Computed values

With r²SCAN+rVV10 shifted to the HSE06 gap, we obtain for C<sub>8</sub>H<sub>7</sub>N<sub>3</sub>O<sub>3</sub>S [P-1] a refractive index at 589 nm for light polarized at 28° to a of 1.64, a refractive index at 589 nm at 21° to the c axis of 1.84 and an index of refraction at 589 nm along a principal axis tilted 20° from b of 2.00. Calculations on C22H28Cl6O9 [R3m] with r²SCAN+rVV10 shifted to the HSE06 gap yield a refractive index for 589 nm light polarised normal to the c axis of 1.67 and a RI at 589 nm (along c) of 1.63. With r²SCAN+rVV10 shifted to the HSE06 gap, we obtain for CaLaAsTe [R3m] a refractive index for 589 nm light polarised normal to the c axis of 3.79 and a RI at 589 nm (along c) of 3.80. Calculations on TlY(AsO4)2 [I-4m2] with r²SCAN shifted to the HSE06 gap yield a refractive index for 589 nm light polarised normal to the c axis of 1.94 and a RI at 589 nm (along c) of 2.02. Calculations on SrBi2Se4 [Cmcm] with r²SCAN+rVV10 shifted to the HSE06 gap yield a refractive index along the a axis at 589 nm of 5.26, a refractive index n<sub>b</sub> at 589 nm of 4.50 and a RI at 589 nm (along c) of 4.23. Calculations on C<sub>10</sub>H<sub>24</sub>Ga<sub>2</sub>I<sub>6</sub>P<sub>2</sub> [P-1] with r²SCAN+rVV10 shifted to the HSE06 gap yield a refractive index at 589 nm for light polarized at 14° to a of 1.84, an index of refraction at 589 nm along a principal axis tilted 35° from b of 1.93 and a refractive index at 589 nm at 32° to the c axis of 1.95. With r²SCAN shifted to the HSE06 gap + spin-orbit coupling, we obtain for Na<sub>4</sub>Y<sub>3</sub>BiO<sub>8</sub> (sodium yttrium bismuth oxide) [R-3m] a refractive index for 589 nm light polarised normal to the c axis of 2.07 and a RI at 589 nm (along c) of 1.94. Calculations on K<sub>2</sub>ZnSnO<sub>4</sub> (potassium zinc tin oxide) [I-4] with r²SCAN shifted to the HSE06 gap yield a refractive index for 589 nm light polarised normal to the c axis of 1.81 and a RI at 589 nm (along c) of 1.78.